DFT results

According to HSE06, a substitutional K atom in Si (neutral, off-center K, 1 unpaired electron) (remark: from a small supercell, whose images affect the defect strongly; rough, as an atom is too loosely held to be harmonic) has a K–Si stretching force constant for the nearest Si among the neighbors of K and of its initial site of 3.0 eV/Å², a K–Si stretching force constant for the 2nd nearest Si atom among the neighbors of K and of its initial site of 3.3 eV/Å² and a k_stretch(K–Si) for the 3rd–4th closest Si to K among those adjacent to it or to its initial site of 2.4 eV/Å².